Computed values

Task: estimate the DFT (r2SCAN) result for the SrZnSb2 (210) surface [No. 62].
Answer: surface formation energy 0.5 J/m²